compound  symmetry  theory  crystallographic density D_x [g/cm³]  energy relative to competing phases [meV per atom]  cohesive energy E_c [eV/atom]
GaSn₃S₇  R3̄  r2SCAN+rVV10  4.35  69  3.70